Computed values

## MgZrRhAl intermetallic (F4̄3m, No. 216)
r2SCAN meta-GGA results
bulk over shear modulus: 2.20
longitudinal sound speed: 5.90 km/s
transverse sound speed: 3.14 km/s
mean sound speed: 3.50 km/s
Debye temperature: 409 K
minimum lattice thermal conductivity: 1.0 W/(m K)

## strontium calcium chloride (SrCa₂Cl₆) (P3̄1m, No. 162)
r²SCAN+rVV10 shifted to the HSE06 gap results
onset of direct absorption at 1 per μm: 7.14 eV
theoretical onset above band gap: 0.16 eV
onset of direct absorption at 10 per μm: 7.50 eV
direct absorption at 589 nm: 0.00 per μm
efficiency of an ideal solar cell 0.5 μm thick by direct absorption: 0.0 %

## potassium lanthanum yttrium telluride (K₂LaYTe₄) (P2/m, No. 10)
r²SCAN+rVV10 results
theoretical least direct gap with spin-orbit coupling: 1.48 eV

## SrCa3Ru2O8 (Iba2)
r2SCAN meta-GGA results
formation energy: -2.36 eV per atom

## gallium hafnium selenide (GaHf₄Se₈) (R3̄m, No. 166)
r²SCAN+rVV10 results
electrons per atom (filled shells, Ga 4s): 1.8
band centre from the Fermi level (filled shells, Ga 4s): -4.56 eV
electrons per atom (filled shells, Ga 4p): 1.2
electrons per atom (filled shells, Hf 5d): 2.8
electrons per atom (filled shells, Se 4p): 4.5
band centre from the Fermi level (filled shells, Se 4p): -3.86 eV

## SrCaPdAu intermetallic (Amm2, No. 38)
r2SCAN meta-GGA results
reflectance (450 nm): 49 %
reflectance (550 nm): 54 %
reflectance (633 nm): 59 %
reflectance (650 nm): 58 %

## Hf₂TiNi₂Pd₂As₄ (Pm, No. 6)
r2SCAN meta-GGA results
plasma frequency: 1.06 eV
rms Fermi velocity: 2.31 ×10⁵ m/s
resistivity times mean free path: 112 ×10⁻¹⁶ Ω m²
lowest plasma frequency: 0.83 eV
highest plasma frequency: 1.17 eV
resistivity times mean free path along best axis: 93.5 ×10⁻¹⁶ Ω m²

## DyNiSn (P-62m)
r2SCAN meta-GGA results
remark: 4f levels left out
theoretical band gap with spin-orbit coupling: 0.00 eV

## C16H22N4NiO10S2 (P-1)
r²SCAN+rVV10 results
electron density of states mass: 19 m_e
effective density of conduction states at 300 K: 2.1e+21 per cm³
distance to the next conduction band of its spin: 0.57 eV
distance to the conduction bottom of the other spin: 0.00 eV
hole density of states mass: 12 m_e
effective density of valence states at 300 K: 1.1e+21 per cm³

## YScCu₂ intermetallic (Amm2, No. 38)
r2SCAN meta-GGA results
field gradient Vzz (Y): -2.70 ×10²¹ V/m²
field gradient's asymmetry (Y): 0.21
field gradient Vzz (Sc): 1.13 ×10²¹ V/m²
field gradient's asymmetry (Sc): 0.01
quadrupole coupling size (Sc): 6.00 MHz
highest NQR line (Sc): 1.28 MHz

## Y2Pd12Si7 (P-3)
r2SCAN meta-GGA results
nearest neighbours (Pd–Si): 2.42 Å
nearest neighbours (Y–Si): 3.06 Å

## AgSn₅ intermetallic (Cmmm, No. 65)
r2SCAN meta-GGA results
colour CIELAB (L*): 93
colour CIELAB (a*): 0.00
colour CIELAB (b*): 1
colour CIELAB (C*): 1

## CaMgGa₄ intermetallic (P6̄m2, No. 187)
r2SCAN meta-GGA results
shear modulus: 35.0 GPa
Young's modulus: 87.4 GPa
Poisson ratio: 0.25
density: 4.86 g/cm³
hydrostatic bulk modulus: 56.7 GPa
universal anisotropy index: 0.32

## barium iridium oxide (BaIrO₃) (R3̄m, No. 166)
HSE06 hybrid DFT results
sizes of the largest moments within atomic spheres (Ir): 0.37 μB
sizes of the largest moments within atomic spheres (O): 0.12 μB

## Cs₂B₁₂Cl₁₂ (Fm3̄, No. 202)
r²SCAN+rVV10 shifted to the HSE06 gap results
onset of direct absorption at 10 per μm: 6.87 eV
direct absorption at 589 nm: 0.00 per μm
efficiency of an ideal solar cell 0.5 μm thick by direct absorption: 0.0 %

## Cs₂SeI₄ (I4/mmm, No. 139)
r²SCAN+rVV10 results
volume: 49.7 Å³ per atom